1. amorphous Al2O3 with 7.2 OH per nm², surface O atom (bonded to H and Al, and to In of the adsorbate; 0.1 Å below the adsorbate-free surface's top heavy atom) beside reacted InMe3 (split into C2H6In (on O) and CH3 (on Al)), coverage 0.90 per nm²: r²SCAN ΔSCF on r²SCAN+rVV10 geometries (remark: its lab check passed, but had no case like this; one small patch, and a learned potential made the glass; the surface is metastable, as it has a lower form; other products may be lower) core-level O 1s binding energy (from the vacuum level of the adsorbate-free surface, calibrated to one measured line) 537.44 eV, core-level O 1s binding-energy shift (relative to the substrate's own line) 1.41 eV, initial-state part of the O 1s shift (relative to the substrate's own line) 0.69 eV, final-state (screening) part of the O 1s shift (relative to the substrate's own line) 0.72 eV
2. Si(100)-(2×1), with one H on each dimer atom, O atom (in CO; bonded to C) of reacted CO (inserted into a surface Si-Si bond), coverage 0.85 per nm²: r²SCAN ΔSCF on r²SCAN+rVV10 geometries (remark: other products may be lower; less sure, as electrons probably drifted into a level that the hole pulls down) core-level O 1s binding energy (from the vacuum level of the adsorbate-free surface, calibrated to one measured line) 535.54 eV